Mg3AuZn2 (P4/mmm), (110) surface, 7.0 Å film
functional: r²SCAN
remark: doubtful: the cells may differ in a second way, such as a distortion that only some of them made, so their differences needn't come from the stated change
surface energy per unit area: 0.83 J/m²

Hf5Ti2C7 (#12)
functional: r²SCAN
lattice parameter a: 5.588 angstrom
unit-cell parameter b: 3.226 angstrom
length of lattice vector c: 18.48 angstrom

HfTaNb2S8, sheet
functional: rMS-RPBEl
N(E) within ~0.4 eV of EF: 0.367 states/eV per atom

Hg3ZnSe2Te2 (#6), neutral Hg vacancy defect (v_Hg) (site 1 of 3), 32-atom cell, from the pure elements
functional: SevenNet-l3i5 (machine-learned potential)
E_form: 0.52 eV

Ti3AsSe3 (#176), (10-10)-oriented surface, 8.5 Å film
functional: r²SCAN+SOC
workfunction: 4.48 eV

Ga4Al2PAs5 (Pm), neutral As vacancy (site 5 of 5), 24-atom cell, from the pure elements
functional: r²SCAN
E_form: 4.25 eV

KNbO3 (P4mm), Ru substituting for Nb, 1 in 8
functional: HSE
remark: doubtful: it includes the strain energy of another functional's geometry
substitutional energy: 7.23 eV

ZrNb5Au2 (P-4m2)
functional: LDA
remark: doubtful: it includes the strain energy of another functional's geometry
E_f: -0.17 eV per atom

RuGeSi (#129), (001)-oriented surface, 21.5 Å film
functional: HSE
calculated bandgap energy: 0.00 eV

Ca2Rh2Fe2As3P (#5)
functional: SevenNet-l3i5 (machine-learned potential)
bulk modulus B: 82 GPa

Pt2Pd (#139)
functional: GGA-PBEsol
average volume per atom: 14.8 Å3/atom

In2Al6P5As3 (#156), neutral antisite In on the P sublattice (In_P) (site 5 of 5), 48-atom cell
functional: r²SCAN+rVV10
remark: doubtful: the moment doesn't fit the electron count, so bands are partly filled on this k-mesh
net spin magnetisation per cell: 1.793 μ_B
largest local spin magnetic moment μ_spin: 0.249 μ_B

BaMnP2S8 (P-3), As substituting for P, 1 in 6
functional: r²SCAN+rVV10
net spin magnetisation per cell: 9 μ_B
largest local spin magnetic moment μ_spin: 3.088 μ_B

HfZrS2Se2 (#12), 2D sheet, 3 layers
functional: SCAN+rVV10
calculated bandgap energy: 0.98 eV

Cd4S3Se (Pmmm)
functional: LDA
N(E) within ~0.4 eV of EF: 0.278 states/eV per atom

Hf3Ti2W (#65)
functional: r²SCAN-L
N(E) within ~0.4 eV of EF: 1.488 states/eV per atom

Hf3S2Se3Te (#8), neutral antisite Te on the Se sublattice (Te_Se) (site 1 of 3), 27-atom cell, from the pure elements
functional: N12
remark: doubtful: it includes the strain energy of another functional's geometry
E_form: 0.69 eV

Cu4Hg2Sn2Te7I (#1), close pair
functional: r²SCAN
binding energy Eb of the defect pair (negative for attraction): -0.173 eV

Ni2Sn (P63/mmc), Fe substituting for Ni (11-fold site), 1 in 24
functional: PET-OMat-S (machine-learned potential)
substitutional energy: 0.93 eV

CuGe2P3 (#9), (010)-oriented surface, 5.7 Å film
functional: r²SCAN
mean nearest-neighbour distance: 2.257 angstrom
slab thickness d between the centres of the outermost atoms: 4.155 angstrom
shortest interatomic distance: 2.205 angstrom

Mg3FeAl9Si5 (#157), As incorporated on the Si sublattice (As_Si) (site 2 of 2), 1 in 15
functional: LDA
N(E) within ~0.4 eV of EF: 0.262 states/eV per atom

Mg3Y (#221), neutral Mg vacancy defect (v_Mg), 32-atom cell, Y-rich
functional: LAK
remark: doubtful: it includes the strain energy of another functional's geometry
E_form: 1.29 eV

Cu4Cd2Si2Te5S3 (P1)
functional: HSE
Cu2CdSiS4–Cu2CdSiTe4 mixing energy (Pmn21 endmembers as reference): 45.94 meV per atom

PtCu4 (#139), (101)-oriented surface, 10.8 Å film
functional: HSE12s
workfunction: 4.55 eV